First-principles data

According to r2SCAN on HSE06 geometries, the Hᵢ–Ag_Zn pair in ZnO (charge +1, spin 1/2, about Cs symmetry, nucleus: O with 4 Zn at 1.99 to 2.00 Å, 2.99 Å from the atom with the most spin) (remark: sensitive to the k-mesh; in a test radical the isotropic part was over 25% off the all-electron value) has a ¹⁷O isotropic hyperfine coupling constant of -4.34 MHz and an axial component of the ¹⁷O hyperfine tensor, (A∥ − A_iso)/2 of -1.60 MHz.
According to r2SCAN-D4//rev-vdW-DF2, solid Fe(C7H8BO2)(C5H5) (C7H8BO2 has SMILES c1cc[c-](B2OCCO2)c1) (molecular solid, SG P212121, 4 f.u./primitive cell) (remark: the same calculation in rev-vdW-DF2 missed its lab check on differences between like compounds; melting and decomposition are ignored; this method overstates metal-organics' vapor pressures, on average over tenfold) has a log10 of the 25 °C saturation vapor pressure in Pa of -0.5, a log10 of the 75 °C saturation vapor pressure in Pa of 1.9, a log10 of the 125 °C saturation vapor pressure in Pa of 3.8, a log10 of the 175 °C saturation vapor pressure in Pa of 5.2 and an equilibrium sublimation temperature at p = 1 Torr of 353 K.
According to ωB97M-V//r2SCAN+rVV10 with a CCSD(T) cluster correction, the reaction H(g) + SiH3* → SiH2* + H2(g) (abstraction by a radical) at a surface C atom on (110) surface of diamond covered with hydrogen except at the reaction site (H bonded to a neighbouring C, A = 1.07 nm² per cell) (remark: not checked against measurements) has a precursor-state adsorption energy before reaction (negative = bound) of 0.02 eV, a ΔE_rxn from the separated reactants to the separated products of -0.72 eV, an E(adsorbed products) − E(separated reactants), before desorption of -0.79 eV and a product desorption energy of 0.08 eV.
At the r2SCAN meta-GGA level, a Be_In center in c-In₂O₃ (charge -1, C1 symmetry, local vibrational mode: the highest of 3 found about its light atoms, mainly a stretch of O-Be) (remark: its lab check passed, but had no case like this) shows an ω_harm of 776 cm-1 and a harmonic wavenumber after ¹⁶O → ¹⁸O isotopic substitution of one oxygen atom 1.60 Å from the defect's beryllium of 769 cm-1.
At the PW6B95-D3(BJ)//ωB97X-D3(BJ) level, Pt(PF₃)₃ + N₂O → PtO(PF₃)₃ + N₂ (O transfer, gas phase) (remark: the same calculation in ωB97M-V missed its lab check on activation energies; strong spin-orbit coupling is left out; a far lower saddle may exist) shows a TS enthalpy at 298 K vs. separated reactants (triplet path, step 1 of 2) of 267.8 kJ/mol.
According to ωB97X-D3(BJ), the reactant complex of the gas-phase ligand exchange AlH(CH3CH(CH3)O)(CH3) + BH3 → AlH2(CH3CH(CH3)O) + BH2CH3 (spin multiplicity 1) has a B–C distance (bond formed in the reaction) of 3.56 Å and a Mayer bond order (MBO) of the B–C bond created during the reaction of 0.00.
At the r2SCAN+rVV10 level, the band of the rock of CH3 bonded to N (mixed with the antisymmetric deformation of CH3 bonded to N; the highest in wavenumber of 3 such; 3 modes per cell) at the reacting site after the step S-H* + Hf(NMe2)4 → S-Hf(NMe2)3* + HNMe2 on dimerized Ge(100)-(2×1) slab with one Ge–SH and one Ge–H bond per dimer (all Ge–SH on the same side of the row) (in-plane cell area of 1.3 nm²) (remark: the product may have lower forms) shows a harmonic vibrational frequency (intensity-weighted average) of 1284 cm-1.
At the ωB97M-V/SMD//B3LYP-D4 level, the third transition state in the aqueous cleavage of the Si-O bond of SiF3-OAl(OH)2(H2O) (a cluster model of a silicate of Al) by water (3 further explicit waters, in pure water, associative path; at this point: Si-O breaks) shows a Wiberg bond order between the central Si and the leaving O of 0.09, an intrinsic atomic orbital (IAO) charge on the Si center of 2.10 e and a leaving-oxygen IAO charge of -0.95 e.
At the HSE06 on r2SCAN geometries level, an O atom (bonded to 4 In at 2.13 to 2.37 Å) in amorphous indium zinc oxide with an atomic In:Zn ratio of 5:1 (defect-free, melt-quenched sample 7) (remark: such values missed their lab check; a learned potential made the glass) shows a NQCC C_Q for ¹⁷O of 2.11 MHz.
According to PBEsol on HSE06 geometries, the Cuᵢ–Ca_Al pair in α-Al₂O₃ (R3̄c) (charge +1, spin 1/2, about C1 symmetry, nucleus: Cu with 6 O at 1.86 to 2.03 Å and 2 Al at 2.23 to 2.27 Å, part of the defect and with the most spin) (remark: transition-metal guests' couplings missed their lab check; much of the isotropic part may be the PAW potential's error; the orbital term is left out, and may be large) has a Fermi contact contribution to the ⁶³Cu hyperfine coupling of -119 MHz.
According to harmonic transition-state theory on rev-vdW-DF2, the elementary step AlCl₃* → AlCl₂* + Cl* on D0₂₃-type ZrAl₃(110) with Al termination (remark: this method missed its lab check on barriers) has a log₁₀ of the forward rate constant kf (s⁻¹) at 200 °C of 11.3, a log₁₀ of the forward rate constant kf (s⁻¹) at 300 °C of 11.6, a log₁₀ of the forward rate constant kf (s⁻¹) at 400 °C of 11.8, a log10 of the reverse rate constant in s⁻¹ at 300 °C, per site at unit coverages of 11.0 and a log10 of the reactive sticking probability at 300 °C of 0.0.
At the harmonic transition-state theory on RPBE//rev-vdW-DF2 level, the reaction Ni(CH2CHCH2)(Cp)* → Ni(CH2CHCH2)* + (Cp)* on Ni/Si-terminated NiSi(010) (axes b < a < c) shows a log10 of the reverse rate constant in s⁻¹ at 300 °C, per site at unit coverages of -5.0 and a log10 of the reactive sticking probability at 300 °C of -2.5.
According to optB88-vdW//rev-vdW-DF2, the dissociation of SiI₂N(C(CH₃)(NCH(CH₃)₂))(CH(CH₃)₂)* into SiIN(C(CH₃)(NCH(CH₃)₂))(CH(CH₃)₂)* and I* on Co/Si-terminated CoSi₂(110) (remark: not checked against measurements) has a reaction energy with each species adsorbed separately of -0.18 eV.
At the r2SCAN meta-GGA level, a Zn atom (bonded to 4 O at 1.92 to 2.02 Å) in amorphous gallium zinc oxide with an atomic Ga:Zn ratio of 1:2 (defect-free, melt-quenched sample 6) (remark: such values missed their lab check; a learned potential made the glass) shows a nuclear quadrupole coupling constant C_Q of ⁶⁷Zn of 17.4 MHz and an EFG asymmetry parameter η of 0.76.
At the ωB97M-V//ωB97X-D3(BJ) level, the gas-phase dissociation Hf(NiPr2)(OMe)3⁺ → Hf(OMe)3⁺ + NiPr2 (remark: not checked against measurements) shows a dissociation energy D_0 of 3.07 eV.
According to HSE06 hybrid DFT, a Ga_P center in GaP (charge -1, spin 1/2, about Cs symmetry, nucleus: P with 4 Ga at 2.36 to 2.37 Å, 3.9 Å from the atom with the most spin, mean of 2 alike) (remark: the isotropic part lacks core polarization) has a smallest-magnitude principal value of the ³¹P hyperfine tensor of 44.1 MHz, an intermediate-magnitude principal value of the ³¹P hyperfine tensor of 46.5 MHz and a strongest principal phosphorus-31 hyperfine coupling of 101 MHz.